First-principles data

substitutional Mo on an Al site near the amorphous Al2O3/amorphous InGa3Zn2O8 interface, 0.0 Å into the amorphous InGa3Zn2O8 from interface 1, at a site bonded to 5 O
functional: hybrid DFT (HSE06)
remark: one site in one model; the glass itself may hold the carrier
+2/+1 CTL referenced to the VBM of amorphous InGa3Zn2O8: 2.46 eV
conduction band minimum of amorphous InGa3Zn2O8 minus the (+2/+1) charge transition level: 0.40 eV
+2/+1 CTL referenced to the VBM of amorphous Al2O3: 2.20 eV
conduction band minimum of amorphous Al2O3 minus the (+2/+1) charge transition level: 3.24 eV